{"formula": "silicon (space group Fd-3m) substitutionally doped with oxygen to 3.9×10²⁰ atoms/cm³ (0.781 atomic percent)", "case": "ordered uncharged dopants of point symmetry mm2, r2SCAN-optimized lattice of the undoped material, spin-orbit effects ignored", "xc": "TASK on r2SCAN geometries", "remark": "not checked against measurements", "computed mean energy of the impurity band in the gap (above the valence band edge) [eV]": 0.73, "computed bottom of the impurity band in the gap (above the valence band edge) [eV]": 0.62, "computed top of the impurity band in the gap (above the valence band edge) [eV]": 0.94, "filling of the impurity band in the gap [%]": 0.0, "share on O of the impurity band in the gap [%]": 2, "share on O's neighbors of the impurity band in the gap [%]": 48}
{"formula": "monoclinic β polymorph of Ga2O3 (C2/m) with Ga-site Bi doping (site fraction 4.17%, dopant density 1.6×10²¹/cm³)", "case": "periodically repeated neutral dopants, site with 6 O neighbors and point symmetry m, r2SCAN lattice constants of the pristine host, no SOC", "xc": "HSE06 on r2SCAN geometries", "remark": "not checked against measurements", "computed mean energy of the impurity band in the gap (above the valence band edge) [eV]": 1.66, "computed bottom of the impurity band in the gap (above the valence band edge) [eV]": 1.43, "computed top of the impurity band in the gap (above the valence band edge) [eV]": 1.72, "filling of the impurity band in the gap [%]": 100, "share on Bi of the impurity band in the gap [%]": 30, "share on Bi's neighbors of the impurity band in the gap [%]": 58}
{"formula": "AlN:Bi (P63mc, [Bi] = 1.3×10²¹ cm⁻³, 2.78% of N sites)", "case": "non-SOC calculation, ordered array of neutral impurities, host at its undoped r2SCAN lattice constants", "xc": "r2SCAN meta-GGA", "remark": "not checked against measurements", "computed mean energy of the impurity band in the gap (above the valence band edge) [eV]": 1.93, "computed bottom of the impurity band in the gap (above the valence band edge) [eV]": 1.68, "computed top of the impurity band in the gap (above the valence band edge) [eV]": 2.33, "filling of the impurity band in the gap [%]": 100, "share on Bi of the impurity band in the gap [%]": 44, "share on Bi's neighbors of the impurity band in the gap [%]": 14}
{"formula": "ZnO:P (P63mc, [P] = 2.6×10²¹ cm⁻³, 6.25% of Zn sites)", "case": "neutral dopant superlattice, lattice fixed at the undoped r2SCAN value, Cs site, without SOC", "xc": "r2SCAN meta-GGA", "remark": "not checked against measurements", "computed mean energy of the impurity band in the gap (above the valence band edge) [eV]": 0.09, "computed bottom of the impurity band in the gap (above the valence band edge) [eV]": -0.10, "computed top of the impurity band in the gap (above the valence band edge) [eV]": 0.19, "filling of the impurity band in the gap [%]": 100, "share on P of the impurity band in the gap [%]": 25, "share on P's neighbors of the impurity band in the gap [%]": 44}
{"formula": "2H-MoSe2 (P63/mmc) with a substitutional Ti_Mo density of 6.7×10²⁰ cm⁻³ (4.17% of the Mo sublattice)", "case": "non-SOC calculation, bulk layered phase, ordered array of charge-neutral dopants, undoped lattice constants from r2SCAN+rVV10", "xc": "HSE06 on r2SCAN+rVV10 geometries", "remark": "not checked against measurements; its carriers are neither clearly free nor bound; the valence band edge is ill-defined", "computed mean energy of the impurity band in the gap (above the valence band edge) [eV]": 0.14, "computed bottom of the impurity band in the gap (above the valence band edge) [eV]": 0.10, "computed top of the impurity band in the gap (above the valence band edge) [eV]": 0.25, "filling of the impurity band in the gap [%]": 3, "share on Ti of the impurity band in the gap [%]": 12, "share on Ti's neighbors of the impurity band in the gap [%]": 10}
{"formula": "2H-WSe2 (P63/mmc) with a substitutional C_Se density of 6.7×10²⁰ cm⁻³ (2.08% of the Se sublattice)", "case": "non-SOC calculation, bulk layered phase, ordered array of charge-neutral dopants, undoped lattice constants from r2SCAN+rVV10", "xc": "r2SCAN on r2SCAN+rVV10 geometries", "remark": "not checked against measurements; the valence band edge is ill-defined", "computed mean energy of the impurity band in the gap (above the valence band edge) [eV]": 0.57, "computed bottom of the impurity band in the gap (above the valence band edge) [eV]": 0.56, "computed top of the impurity band in the gap (above the valence band edge) [eV]": 0.62, "filling of the impurity band in the gap [%]": 0.0, "share on C of the impurity band in the gap [%]": 17, "share on C's neighbors of the impurity band in the gap [%]": 10}